Calculated properties

According to HSE06 on r²SCAN geometries, a Zn atom (neighbours O at 1.98, 2.01 and 2.02 Å; nearest metal Zn at 2.58 Å; 1.64 Å from the defect) with the most spin in its sphere at an O vacancy (charge +1; the missing O was bonded to 4 Zn; nearest metals Zn at 1.6 Å, Zn at 2.1 Å, Zn at 2.7 Å, Zn at 2.7 Å and Ga at 3.2 Å) in amorphous GaZnO_x (Ga/Zn = 1/5) (remark: not checked against measurements; a learned potential made the glass; the isotropic part lacks core polarization; this form is never the stable one in HSE06) has a Fermi contact term a_iso for ⁶⁷Zn of 317 MHz, a zinc-67 principal hyperfine parameter A of smallest magnitude of 304 MHz, a principal value of A(⁶⁷Zn) with the second-largest magnitude of 309 MHz and a principal ⁶⁷Zn hyperfine coupling constant of largest magnitude of 339 MHz.
According to binary-encounter-Bethe (BEB) theory on Hartree-Fock orbitals with an ωB97M-V threshold, gaseous FeF2(CO) (name: carbonyldifluoroiron) (remark: not checked against measurements; Hartree-Fock's electronic state may differ from DFT's) has a total electron ionization cross section at 100 eV of 7.16 Å², a total electron ionization cross section at 200 eV of 6.75 Å², a total electron ionization cross section at 500 eV of 4.60 Å² and a total electron ionization cross section at 1000 eV of 2.98 Å².
At the r²SCAN ΔSCF on r²SCAN+rVV10 geometries level, a surface Ru atom (bonded to 9 Ru, and to S of the adsorbate; 1.1 Å below the adsorbate-free surface's top heavy atom) beside intact adsorbed BuSH on Ru(0001), with a quarter layer of O in hcp hollows (2×2) (coverage 0.99 per nm²) (remark: its lab check passed, but had no case like this) shows a Ru 3d5/2 binding energy (referenced to the Fermi level, calibrated to one measured line) of 279.64 eV, a Ru 3d5/2 CLS relative to the substrate component of -0.35 eV, an initial-state component of the Ru 3d5/2 binding energy shift with respect to the substrate line of -0.36 eV and a screening component of the substrate-referenced ruthenium 3d5/2 binding-energy shift of 0.01 eV.
According to LAK on r²SCAN geometries, an O atom (bonded to 1 In, 1 Ga and 1 Zn; 2.78 Å from the defect) at interstitial H (charge +1; as a hydroxyl; nearest metals Zn at 2.5 Å, Zn at 2.5 Å, In at 2.6 Å, Zn at 2.7 Å and Ga at 3.1 Å) in InGaZnO4 (amorphous) (remark: such values missed their lab check; a learned potential made the glass; includes a lasting rearrangement of the glass) has a ¹⁷O quadrupolar coupling constant C_Q of 4.40 MHz.
At the LC-ωPBE-D3(BJ)/SMD//B3LYP-D4 level, the aqueous cleavage of the Si-O bond of Si(OH)2-O in the ring Si(OH)2O(SiH2O)2 (a cluster model of strained SiO2) by water (3 further explicit waters, in pure water, associative path) (remark: this method missed its lab check) shows a free energy of activation ΔG_act (25 °C, max. rise from reactants or any prior minimum) of 81.3 kJ mol⁻¹ and a lg(k/s⁻¹) per bond from Eyring theory in pure H2O at 25 °C of -1.4.
At the r²SCAN with HSE06 band edges level, Ca on Zr's site in ZrO2 (P42/nmc) (remark: the host's gap may be too narrow; the carriers probably lie mostly on the host's atoms) shows a (2−/0) defect level above the top of the valence band of 1.30 eV and a (2−/0) defect level below the bottom of the conduction band of 4.41 eV.
At the RPBE + a Boltzmann size-effect model level, YPd2Si2 (I4/mmm) (averaged over orientations, single crystal with fully diffuse surfaces) (remark: not checked against measurements; its bulk resistivity comes from a calculation that missed its lab check) shows a thin-film resistivity at 295 K and 5 nm thickness of 31.2 μΩ-cm, a thin-film resistivity at 295 K and 10 nm thickness of 24.7 μΩ-cm, a thin-film resistivity at 295 K and 20 nm thickness of 21.3 μΩ-cm and a thin-film resistivity at 295 K and 50 nm thickness of 19.3 μΩ-cm.
At the r²SCAN level, H_i migration in platinum dialuminide (PtAl2) (Fm-3m, #225) (at the highest-energy saddle point for 3D diffusion, H coordinated by 2 Al and 2 Pt) shows a shortest H-Al interatomic distance of 1.75 angstrom, a shortest H-Pt interatomic distance of 1.99 angstrom, a distance from H to the nearest ideal Al lattice site of 1.48 angstrom and a jump length λ of the hydrogen atom of 2.99 angstrom.
According to rev-vdW-DF2, WF6 (solid) (Pnma molecular crystal, 4 f.u. per primitive cell) (remark: this method missed its lab check on differences between like compounds; melting and decomposition are ignored; the volume may be wrong, to judge by measurements; this functional's sublimation energies depend on the pseudopotentials) has a common logarithm of the equilibrium vapor pressure in Pa at -150 °C of -1.4, a common logarithm of the equilibrium vapor pressure in Pa at -100 °C of 2.9, a common logarithm of the equilibrium vapor pressure in Pa at -50 °C of 5.2, a common logarithm of the equilibrium vapor pressure in Pa at 25 °C of 7.2 and a T_sub(P_vap = 1 Torr) of 161 K.
According to rev-vdW-DF2, SiH(NMe2)3 adsorbed on bare NiSi(010), in the setting Pnma, whose b is the shortest axis (associative (non-dissociative) adsorption at 0.89 nm⁻²) (remark: not checked against measurements; may include a relaxation of the slab itself; the thin slab distorts; the surface is metastable, as it has a lower form; at best metastable, as a reacted form is lower in r2SCAN+rVV10) has an adsorption energy (negative if bound) of -1.61 eV.
At the PBEsol level, polar orthorhombic (Pca21) ZrO2 with Zn on 3.12% of the cation sites and compensating vacancies on 1.56% of the O sites (zero stress, one Zr31ZnO63 SQS supercell, coherent switching path through the t-phase) (remark: the same calculation in r2SCAN+rVV10 missed its lab check; real films switch at far lower fields) shows a forward intrinsic coercive field (maximum-slope estimate from the switching path) of 8.2 MV/cm and an E_c,int from the path's maximum slope, backward direction of 6.7 MV/cm.
At the r²SCAN level, Σ3 [1-10] tilt ATGB in fcc Al with (11 11 -7) and (-1 -1 17) terminating planes (remark: not checked against measurements) shows an energy per unit area to cleave the defect-free crystal along the boundary planes of 2.11 J m-2.
At the r²SCAN+rVV10//rev-vdW-DF2 level, the reaction Ti(NH2)Cl4* → Ti(HCl)(NH)Cl3* on N/Ti-terminated TiN(100) (remark: the same calculation in rev-vdW-DF2 missed its lab check) shows an E_TS − E_IS, with the adsorbed reactant as initial state of 1.48 eV.
At the rev-vdW-DF2//r²SCAN+rVV10 level, an inhibitor layer of 1-hexyne (bound by BuCCH → C6H9* + ½ H2) on clean molybdenum (110) surface (cell footprint 1.54 nm²) (remark: r2SCAN+rVV10 missed its lab check on layers' densities and losses) shows a stepwise reaction energy per added molecule for a coverage increase from 0 to 0.7 molecules/nm² of -3.68 eV, a stepwise reaction energy per added molecule for a coverage increase from 0.7 to 1.3 molecules/nm² of -3.71 eV, a stepwise reaction energy per added molecule for a coverage increase from 1.3 to 2 molecules/nm² of -3.62 eV, a stepwise reaction energy per added molecule for a coverage increase from 2 to 2.6 molecules/nm² of -3.50 eV, a stepwise reaction energy per added molecule for a coverage increase from 2.6 to 3.3 molecules/nm² of -3.31 eV and a stepwise reaction energy per added molecule for a coverage increase from 3.3 to 3.9 molecules/nm² of -3.20 eV.
According to PBEsol, a Cu monomer on Ir(110) (remark: the same calculation in r2SCAN+rVV10 missed its lab check on barriers) has a surface migration energy by the hopping mechanism, easiest direction of 0.666 eV, an E_a for hopping along the second-fastest diffusion direction of 1.268 eV and an activation barrier for atomic exchange between the adatom and the surface layer of 1.425 eV.
According to PBEsol on HSE06 geometries, a carbon-for-oxygen substitution in alpha-alumina (charge 0, spin 1, about C2 symmetry, nucleus: O with 4 Al at 1.86 to 1.95 Å, 2.91 Å from the atom with the most spin, mean of 2 alike) has a ¹⁷O isotropic hyperfine coupling constant of -2.58 MHz, an electron–nuclear dipolar coupling constant T for ¹⁷O (A∥ = A_iso + 2T) of -1.44 MHz, an electric quadrupole interaction constant eQV_zz/h of O-17 of 2.21 MHz and a spin density integrated over the atom's Voronoi cell of 0.015 electrons.
According to PBEsol on rescaled r²SCAN geometries, a freestanding 2.96-nm-thick (110)-oriented thin film of IrAl (Pm-3m, #221) (d = 14 ML, current parallel to [1-10], T = 300 K) (remark: not checked against measurements) has a ballistic conductance per unit width of 10.6 G₀/nm, a ballistic conductance per unit area of 0.279 ×10¹⁵ S/m², a Sharvin conductance per unit area relative to the bulk value of 0.868 and a (σ/τ)/(σ/τ)_bulk at equal constant τ of 0.682.
According to r²SCAN+rVV10, GeH4 adsorbed on bare monoclinic HfO2(-111) (coverage 0.76 per nm², intact) has a surface deformation energy of 0.03 eV, an adsorbate distortion energy of 0.01 eV, an interaction energy of the strained adsorbate and surface in the distortion/interaction analysis of -0.52 eV, a nonlocal dispersion contribution to the adsorption energy of -0.22 eV, a zero-point energy change upon adsorption (ΔZPE) of 0.05 eV and a highest adsorbate harmonic frequency of 2202 cm^-1.
At the r²SCAN+rVV10//rev-vdW-DF2 level, the reaction W(CO)2* → W(CO)* + CO* on W(110) (remark: the same calculation in rev-vdW-DF2 missed its lab check) shows an E_TS − E_IS, with the adsorbed reactant as initial state of 1.29 eV.
According to r²SCAN+rVV10, free-standing 2H-MoTe2 monolayer with Mo replacing one Te atom and a neighbouring Te atom missing from the same plane has a lowest-energy charge state for a mid-gap Fermi level of 0.00 e.
At the ωB97M-V/SMD//B3LYP-D4 level, the second transition state (TS2) in the mechanism by which H3PO4 cleaves the Ti–O bond of TiF3-OTi(OH)3 (a cluster representing TiO2) in water (3 further explicit waters, etchant at 1 mol/L, a path on which the metal first binds the new group; at this point: H transfer) shows a Wiberg bond order between the central Ti and the leaving O of 0.51, an IAO atomic charge at the Ti centre of 1.62 e and a leaving-oxygen IAO charge of -0.79 e.
At the r²SCAN+rVV10 level, pseudomorphic Mo on clean Ta-terminated θ-TaN(0001) (2-layer film) (remark: the slab's magnetism may be an artefact) shows a work function of 4.40 eV, a nearest-neighbour distance between first-layer atoms and substrate Ta atoms of 2.76 angstrom, a net atomic charge from Bader analysis, per first-layer atom of -0.08 e, an absolute Hirshfeld spin moment per atom of the top layer of 0.00 μ_B and a top-layer d-band centroid relative to the Fermi energy of -0.19 eV.
According to LAK on r²SCAN geometries, an O atom (neighbours Zn at 1.91 Å (which has 4 O), Zn at 1.92 Å (3 O), Zn at 2.12 Å (5 O), Zn at 2.15 Å (5 O); 3.43 Å from the defect) at an O vacancy (charge +1; the missing O was bonded to 1 In and 3 Zn; nearest metals Zn at 1.9 Å, Zn at 2.0 Å, Zn at 2.4 Å, In at 2.6 Å and Zn at 3.1 Å) in amorphous InZnO_x (In/Zn = 1/3) (remark: not checked against measurements; a learned potential made the glass; it may ionize in a larger cell; this form is never the stable one in HSE06) has a ¹⁷O a_iso of -21.8 MHz, a ¹⁷O hyperfine coupling A_xx (smallest-magnitude principal value) of -15.5 MHz, a principal ¹⁷O HFCC (middle in magnitude) of -15.6 MHz and a largest-magnitude ¹⁷O A-tensor principal component of -34.1 MHz.
According to r²SCAN-D4/SMD//B3LYP-D4, the aqueous Ge(OH)2F-SiH3 + F⁻ reaction (Ge–Si cleavage, SiGe cluster model) (3 additional explicit H₂O, etchant at 1 mol L⁻¹, associative reaction path) (remark: this method missed its lab check; the change with temperature is unreliable; B3LYP-D4 and ωB97M-V disagree, so the saddle may be misplaced; ωB97M-V's barriers for Ge and SiGe are far above those from measured etch rates) has a log10 of the Eyring rate constant per bond (s⁻¹) at 80 °C and 1 M etchant of -10.3.